## Si(111), with one H on each top Si atom, after 7.8 exchanges per nm² of H for Cl, one impact of a neutral 25 eV Ar atom, incident along the normal, on a line that passes 1.72 Å from Cl 2.1 Å above the top and 1.72 Å from Si at the top, slab at 0 K
r²SCAN results
remark: not checked against measurements; one trajectory, not a mean
lasting energy change (of the relaxed slab holding the Ar and whatever left it, at rest, over the untouched slab and the free projectile): 6.63 eV

## AlSb (space group F-43m) doped with 2.7×10²⁰ cm⁻³ Ge occupying 1.56% of the Sb sublattice, periodic neutral dopants, pristine r2SCAN+rVV10 cell
r²SCAN results
remark: the same calculation in HSE06 missed its lab check
change from spin-orbit coupling in the optical effective mass (undoped host with as many holes in rigid bands): 19 %

## reaction Ta(NH2)(Cp)* → Ta(NH2)* + (Cp)* on N-terminated ε-TaN(10-11)
optB88-vdW//rev-vdW-DF2 results
remark: this method puts whole depositions too far uphill
reaction energy (each species adsorbed separately): 0.73 eV

## amorphous In-Zn oxide (In:Zn = 5:1), O atom (bonded to 4 In at 2.09 to 2.39 Å) (the higher in coupling of 2 such), defect-free, quenched sample 3
LAK on r²SCAN geometries results
remark: such values missed their lab check; a learned potential made the glass
quadrupole coupling C_Q of ¹⁷O: 2.22 MHz

## isolated Co adatom on 2 ML of pseudomorphic Re on Ru(0001)
transition-state theory on r²SCAN+rVV10 results
remark: not checked against measurements; the added element's arrangement is assumed
rate per path of hopping in the easiest direction (25 °C): 5.2e+09 s⁻¹
rate per path of hopping in the easiest direction (100 °C): 1.8e+10 s⁻¹
rate per path of hopping in the easiest direction (250 °C): 7.6e+10 s⁻¹

## H* on EtCp-precovered Rh(211) (1.7 EtCp/nm²), in-plane cell area 1.78 nm²
r²SCAN+rVV10//rev-vdW-DF2 results
remark: the same calculation in rev-vdW-DF2 missed its lab check on clean surfaces; the slab's lower magnetic state isn't used
formation energy (against H2(g)): -0.62 eV

## Ni in Fm-3m, [11-2]-oriented open step edge on the (111) face, 8-fold coordinated Ni atom (neighbors within 2.94 Å) on the stepped (354) surface with 9.8 Å wide terraces and unreconstructed single-layer steps
GGA-PBEsol results
outward displacement from the bulk site (normal to the vicinal surface): -0.08 Å
mean change in its bond lengths from the bulk: -1.2 %
centre of its occupied d states (relative to the Fermi level): -1.77 eV
atomic magnetic moment: 0.72 μB

## pristine (0001) facet of β-phase Si3N4, C atom (bonded to O and 2 Co, and to N of the surface) of intact adsorbed dicobalt hexacarbonyl tert-butylacetylene, coverage 0.67 × 10¹⁴ cm⁻²
r²SCAN+rVV10 results
remark: the surface is metastable, as it has a lower form; partly dissociated, with a bond stretched by over 18%; at best metastable, as a reacted form is lower; a bond of the surface opens
bond length C-O: 1.33 Å
shortest bond length C-Co: 1.88 Å
longest bond length C-Co: 2.31 Å
bond length C-N (to the surface): 1.41 Å
height above the adsorbate-free surface's top heavy atom: 0.7 Å

## h-BN, B–B complex (B_{N}–B_{N}), at the measured lattice, charge -1, spin 1/2, about Cs symmetry, nucleus: B with 2 N at 1.43 to 1.44 Å and 1 B at 1.60 Å, 1.6 Å from the atom with the most spin, mean of 2 alike
r²SCAN on HSE06 geometries results
remark: in a test radical the isotropic part was over 25% off the all-electron value
isotropic ¹¹B hyperfine coupling a: 15.4 MHz
axial ¹¹B hyperfine coupling b (A∥ = a + 2b): 5.59 MHz

## ordered Mg0.125Zn0.875Se in F-43m, substitutional Hf impurity at the Mg site (Hf_{Mg}), atomically ordered alloy
HSE results
zero phonon line (hole capture at charge +1): 1.82 eV
relaxation energy (hole capture at charge +1): 0.30 eV
mean phonon energy (hole capture at charge +1): 25 meV
lower bound on the Huang Rhys factor (hole capture at charge +1): 11.9
classical barrier to nonradiative capture (hole capture at charge +1): 1.91 eV
emission peak if radiative (hole capture at charge +1): 1.52 eV

## decomposition of surface-bound Mo(PF3)3 to surface-bound Mo(PF3)2 and PF3 on silicon-terminated Mo5Si3(110)
rev-vdW-DF2 results
remark: this method puts whole depositions too far uphill
reaction energy (each species adsorbed separately): 0.19 eV

## O vacancy with 2 H atoms added near the interface between Al2O3 and Al0.25Ga0.75N(0001), Ga-face (0001) Al0.25Ga0.75N/a-Al2O3 interface 1, 0.8 Å into the Al2O3
HSE results
remark: one site in one model
net spin moment (charge state 0): 0.00 μB

## gaseous SnI, name: tin monoiodide
binary-encounter-Bethe (BEB) theory on G0W0 levels//ωB97X-D3(BJ) results
remark: this method missed its lab check
peak total electron-impact ionization cross section: 11.2 Å²

## the reaction CN* → C* + N* on Ir(100)
r²SCAN+rVV10//rev-vdW-DF2 results
remark: the same calculation in rev-vdW-DF2 missed its lab check
activation barrier from the adsorbed reactant: 1.62 eV

## SiO2(101) (α-cristobalite, 4.9 single silanols/nm²), reaction O-As(NMe2)2* + H2O → O-As(NMe2)(OH)* + HNMe2 (co-reactant's ligand exchange; following O-H* + As(NMe2)3 → O-As(NMe2)2* + HNMe2; the grafted As is bonded to one O of the surface), in-plane supercell area of 1.63 nm²
r²SCAN+rVV10 results
As-O distance at the transition state (a bond that the reaction forms): 2.25 Å
H-O distance at the transition state (a bond that the reaction forms): 1.10 Å
H-N distance at the transition state (a bond that the reaction forms): 1.02 Å
O-H distance at the transition state (a bond that the reaction breaks, shorter of two): 1.36 Å
O-H distance at the transition state (a bond that the reaction breaks, longer of two): 2.30 Å
As-N distance at the transition state (a bond that the reaction breaks): 2.11 Å

## (100) surface of HfF4, ligand transfer F* + SiI4 → I* + SiFI3, which hands I to a top Hf atom (originally bonded to 6 F), surface area of 1.52 nm² per cell
transition-state theory on ωB97M-V//r²SCAN+rVV10 results
remark: r2SCAN+rVV10 missed its lab check on barriers
log10 of the rate of crossing the barrier in s⁻¹ (from the gas at 1 Torr, per free site, 150 °C): -3.8
log10 of the rate of crossing the barrier in s⁻¹ (from the gas at 1 Torr, per free site, 250 °C): -3.3
log10 of the rate of crossing the barrier in s⁻¹ (from the gas at 1 Torr, per free site, 350 °C): -2.9
log10 of the rate constant of crossing the barrier in s⁻¹ (from the adsorbed state, 150 °C): 1.3
log10 of the rate constant of crossing the barrier in s⁻¹ (from the adsorbed state, 250 °C): 3.3
log10 of the rate constant of crossing the barrier in s⁻¹ (from the adsorbed state, 350 °C): 4.7